{"formula": "ordered K0.5Na0.25Li0.25TaO3", "sg": "Amm2, No. 38", "xc": "PW91", "remark": "doubtful: it includes the strain energy of another functional's geometry", "mixing enthalpy with respect to Pmm2 KLiTa2O6 and Pmm2 KNaTa2O6 [meV atom⁻¹]": 2.563}